First-principles data

Calculations on dissolved Re in NbN (space group P-6m2) (rich limits set by the pure elements or spontaneous vacancies, ignoring other compounds) with r2SCAN (remark: this method missed its lab check) yield an equilibrium activation energy of diffusion by Nb vacancies, from its most stable site (Nb-rich) of 6.69 eV and an equilibrium activation energy of diffusion by Nb vacancies, from its most stable site (N-rich) of 4.04 eV.